Crystal; Case; Method; Remark; Result
tetragonal ZrO2:Y,Ta (P42/nmc, 3.12% Y and 3.12% Ta relative to all cations); zero pressure, one Zr30YTaO64 SQS; PBEsol; not checked against measurements; mean high-frequency relative permittivity 5.57
amorphous WN with one added Ga atom; inserted into the largest voids, then relaxed, average over sites; r²SCAN; "not checked against measurements; a learned potential made the glass; the glass settled further at some sites"; solution energy with bulk gallium as the reference state 0.74 eV
amorphous In-Ga-Zn oxide (In:Ga:Zn = 1:2:1); "9 non-hydroxyl O atoms (those within 4 Å of the defect) at interstitial H (charge +1; as a hydroxyl; nearest metals Ga at 2.4 Å, Ga at 2.4 Å, Zn at 2.4 Å, Ga at 2.7 Å and Zn at 2.9 Å)"; r²SCAN; "not checked against measurements; a learned potential made the glass; without the cell's charged background, about 0.2 eV higher per unit of positive charge"; average initial-state O 1s core-level binding energy shift relative to the same atoms in the defect-free structure 0.15 eV
amorphous Si3N4 with 4.3 NH2 and 4.3 NH per nm²; methoxo(methyl)bis(methylcyclopentadienyl)hafnium adsorbed, 1.16 nm² cell; transition-state theory on optB88-vdW//r2SCAN+rVV10; "not checked against measurements; one patch of a glass that a learned potential made; the slab has a lower form"; "Arrhenius activation energy Ea,des for desorption of the intact molecule, T = 250 °C 1.13 eV; base-10 logarithm of the rate constant for desorption of the intact molecule in s⁻¹ at 150 °C 6.3; base-10 logarithm of the rate constant for desorption of the intact molecule in s⁻¹ at 250 °C 8.8; base-10 logarithm of the rate constant for desorption of the intact molecule in s⁻¹ at 350 °C 10.6; base-10 logarithm of the rate constant for desorption of the intact molecule in s⁻¹ at 450 °C 11.8"